## AlIn5P6 (P3m1)
PET-MAD-S 1.6 (machine-learned potential) results
ΔE_f: -0.41 eV/atom

## SnGe7SSe7 (Pm)
rVV10 results
ΔE_f: -0.30 eV/atom

## NiFe3Li4O8 (R-3m)
LDA results
ΔE_f: -1.88 eV/atom

## SmFe4Al8 (I4/mmm)
PBE results
ΔE_f: -0.42 eV/atom